Simulation summary

formula & system & method & remark & shortest bond length Zr-O [Å] & longest bond length Zr-O [Å] & bond length Zr-Cl (to the adsorbate) [Å] \\
\hline
clean ($\bar{1}$11) face of ZrO$_{2}$ in the monoclinic phase & surface Zr atom (bonded to 7 O, and to Cl of the adsorbate; 1.4 Å below the adsorbate-free surface's top heavy atom) beside the adsorbed product of the step HfCl3* → HfCl2* + Cl* (earlier: HfCl4 dissociates at its bond to Cl), coverage = 0.75/nm2 & r2SCAN+rVV10 & the product may have lower forms & 2.00 & 2.38 & 3.14 \\